formula & space group & system & functional & remark & net magnetization [μ_B/atom] \\
\hline
CaLa2CoO6 & R-3 & - & LDA & - & 0.1 \\
Ni5Pt3 & I-4m2 & - & r²SCAN & - & 0.7 \\
FeAl & Pm-3m & +1.6% biaxial strain in the (111) plane, other dimensions held & PBEsol & - & 0.4 \\
AgCoIn₂Ni₂ & Amm2, orthorhombic & - & r²SCAN & - & 0.4 \\
CoNiPt₄ & P4/nmm, tetragonal & shear strain of +3% between the [110] and [001] directions & PBEsol & - & 0.7 \\
Fe₂Mn₃Ni & I4/mmm, tetragonal & - & PBEsol & - & 1.8 \\
FeI3 & P63/mcm & on the lattice of RuI3 & PBEsol+SOC & - & 1.0 \\
Zn2V3MnO8 & R-3m & +1.5% biaxial strain in the (0001) plane & PBEsol & - & 0.7 \\
AlFe₁₄Sn & Cmmm, orthorhombic & - & PBEsol & - & 1.9 \\
Ag₃CoSc₄ & P4/mmm, tetragonal & uniaxial [001] strain of +3.6%, laterally clamped & EV93 & - & 0.1 \\
MnCo5Ga2 & I4/mmm & +2% biaxial strain in the (110) plane & PBEsol & - & 1.1 \\
Mo2RuNiSi2 & F-43m & - & optPBE-vdW & - & 0.1 \\
AgCMnSc₂ & P4/mmm, tetragonal & - & LDA & not the ground state & 0.0 \\
C₁₆H₂₄F₄CuN₂ & C2, monoclinic & - & LDA & - & 0.0 \\
PtS₈SnV₂ & P2/m, monoclinic & - & HISS & - & 0.2 \\
CoF₇InSr & C2/c, monoclinic & - & r²SCAN & - & 0.0 \\
Mn6FeInO2 & Fm-3m & - & PBEsol & - & 2.0 \\
TiCr2AlC2 & P63/mmc & +2% uniaxial strain along [0001], other dimensions held & HSE06 & - & 0.7 \\
NaLi2CrO4 & I-42m & at 10 GPa & WC & - & 0.1 \\
Fe4NiGa2 & R-3m & - & r²SCAN & - & 1.4 \\
PtNO2F6 & Cmmm & -0.8% uniaxial strain along [010] & LDA & - & 0.1 \\
CMn₂ & C2/m, monoclinic & moments alternating up-down-up-down & WC & - & 0.0 \\
BiCl₆Cr & C2, monoclinic & 120° spiral magnetic order & r²SCAN+rVV10 & - & 0.0 \\
Co₂CrCuO₄ & C2/m, monoclinic & biaxial ε∥ = +1.6%, (001) plane & PBEsol & - & 0.5 \\